r2SCAN meta-GGA gives O6 Sc2 Ti1 Y1 [#155] a net moment of 0.10 μB/atom.
rVV10 predicts that Br4 La1 Li1 [#166] has a theoretical band gap of 1.80 eV.
DFT (PBEsol) predicts that Li2TaNbO6 [R3] has a lattice constant a of 5.201 Å, a lattice constant c of 14.19 Å, a density of 5.753 g/cm³, a mean distance to the nearest neighbour of 1.948 Å, a shortest distance from Nb to its first shell of neighbours of 1.894 Å and a longest distance from Nb to its first shell of neighbours of 2.109 Å.
DFT-LDA gives Ga1 In1 Lu3 N5 [#160] an energy of formation of -1.30 eV/atom.